Simulation summary

## ZrAl$_{2}$Ga [I4/mmm], using the ZrAl$_{2}$Si cell parameters
DFT-PBEsol results
near-Fermi-level density of states (DOS, window half-width ≈ 0.2 eV): 0.292 states/eV per atom
average Fermi velocity: 6.929 10⁵ m/s

## rhombohedral Bi [R$\bar{3}$m], -1.5% [1$\bar{1}$00] uniaxial strain
BEEF-vdW results
near-Fermi-level density of states (DOS, window half-width ≈ 0.2 eV): 0.113 states/eV per atom
elastic strain energy: 1.003 meV atom⁻¹
uniaxial tensile stress (negative in compression): -0.556 GPa

## C49 TiSi2 [Cmcm], +1% biaxial strain in the (100) plane
HISS results
near-Fermi-level density of states (DOS, window half-width ≈ 0.2 eV): 0.185 states/eV per atom
elastic strain energy: 2.714 meV atom⁻¹
average in-plane normal stress (+ tensile, − compressive): 3.110 GPa

## Zr$_{2}$RuSi$_{2}$ [Immm], +1% [001] uniaxial strain, lateral dimensions fixed
DFT-HSE06 results
near-Fermi-level density of states (DOS, window half-width ≈ 0.2 eV): 0.428 states/eV per atom
elastic strain energy: 1.680 meV atom⁻¹
uniaxial tensile stress (negative in compression): 3.270 GPa

## IrPt [R$\bar{3}$m], using the IrRh cell parameters
DFT-PBEsol results
near-Fermi-level density of states (DOS, window half-width ≈ 0.2 eV): 1.250 states/eV per atom
average Fermi velocity: 5.137 10⁵ m/s

## ScHf$_{2}$Rh$_{3}$ [P4/mmm]
TM results
near-Fermi-level density of states (DOS, window half-width ≈ 0.2 eV): 0.738 states/eV per atom

## GeSi$_{3}$C$_{3}$Sn [Pm]
DFT-PBEsol results
near-Fermi-level density of states (DOS, window half-width ≈ 0.2 eV): 0.125 states/eV per atom
G$_{VRH}$: 90.48 GPa
Hill-averaged Young's modulus: 224.5 GPa
Poisson's ratio ν$_{H}$ in the Hill approximation: 0.240
Vickers hardness predicted by an empirical model: 13.66 GPa
longitudinal sound speed in the polycrystalline material: 7.532 km/s

## CaRh$_{3}$InGe [P$\bar{6}$m2]
DFT-PBEsol results
remark: doubtful
near-Fermi-level density of states (DOS, window half-width ≈ 0.2 eV): 0.680 states/eV per atom

## CoAu [P4/nmm]
OFR2 results
near-Fermi-level density of states (DOS, window half-width ≈ 0.2 eV): 0.759 states/eV per atom
average Fermi velocity: 3.577 10⁵ m/s
spin polarization near the Fermi level: -65.41 %
maximum spin magnetic moment on a single atom: 1.765 μB

## Ni2PdS4 [Cmmm]
MS1 results
near-Fermi-level density of states (DOS, window half-width ≈ 0.2 eV): 0.481 states/eV per atom

## CaPd$_{2}$Zn$_{2}$ [I4/mmm]
LDA (VWN) results
near-Fermi-level density of states (DOS, window half-width ≈ 0.2 eV): 0.343 states/eV per atom

## PtPd$_{3}$ [R$\bar{3}$m]
DFT (LDA) results
near-Fermi-level density of states (DOS, window half-width ≈ 0.2 eV): 2.099 states/eV per atom
average Fermi velocity: 2.968 10⁵ m/s

## MnRu$_{3}$Ga$_{2}$ [P$\bar{3}$m1]
DFT-r2SCAN results
near-Fermi-level density of states (DOS, window half-width ≈ 0.2 eV): 0.609 states/eV per atom
spin polarization near the Fermi level: 36.28 %
maximum spin magnetic moment on a single atom: 3.252 μB

## TaTiC$_{2}$ [Pmmn]
DFT-PBEsol results
near-Fermi-level density of states (DOS, window half-width ≈ 0.2 eV): 0.290 states/eV per atom

## Hf$_{6}$CNO [P312], -3% [1$\bar{1}$00] uniaxial strain
DFT-PBEsol results
near-Fermi-level density of states (DOS, window half-width ≈ 0.2 eV): 0.669 states/eV per atom
elastic strain energy: 12.01 meV atom⁻¹
uniaxial tensile stress (negative in compression): -8.232 GPa

## Ti2In [Cmcm], -0.75% biaxial strain in the (001) plane
HSEsol results
near-Fermi-level density of states (DOS, window half-width ≈ 0.2 eV): 0.484 states/eV per atom
elastic strain energy: 1.878 meV atom⁻¹
average in-plane normal stress (+ tensile, − compressive): -2.318 GPa